[PBEsol ΔSCF on r²SCAN+rVV10 geometries] bare NiAl(110), surface Ni atom (bonded to 6 Al and 4 Ni, and to C of the adsorbate; 0.1 Å below the adsorbate-free surface's top heavy atom) beside intact adsorbed HCOOH, coverage 1.08 per nm² (remark: its lab check passed, but had no case like this): core-level Ni 2p3/2 binding energy (from the Fermi level, calibrated to one measured line) = 853.06 eV, core-level Ni 2p3/2 binding-energy shift (relative to the substrate's own line) = 0.19 eV
[RPBE ΔSCF on r²SCAN+rVV10 geometries] bare Pnma-NiSi(010) (shortest cell edge along b), surface Ni atom (bonded to 4 Si, and to Cl of the adsorbate; 0.2 Å above the adsorbate-free surface's top heavy atom; one of 2 alike) beside intact adsorbed SOCl2, adsorbed at a surface density of 0.89 × 10¹⁴ per cm² (remark: its lab check passed, but had no case like this; the thin slab distorts; the surface is metastable, as it has a lower form; its calibration, in a metal, may not carry over; at best metastable, as a reacted form is lower): core-level Ni 2p3/2 binding energy (from the Fermi level, calibrated to one measured line) = 852.89 eV